Computed values

## Cs$_{2}$MnF$_{2}$I$_{4}$ (I4/mmm, No. 139)
BEEF-vdW results
net magnetization: 0.34 μB per atom

## C16H24B2P2 (P-1), at 2 GPa
GLLB-SC results
calculated bandgap: 5.60 eV